DFT results

r2SCAN+rVV10 predicts that the band of the up-and-down vibration of H bonded to three Rh (one mode per cell) at the reacting site before the step Me* + H* → CH4 (earlier: CH4 dissociates at a bond to H) on bare rhodium (111) substrate (A_cell = 1.0 nm²) (remark: not checked against measurements) has an infrared intensity (per cell, field normal to the surface) of 0.1 km/mol.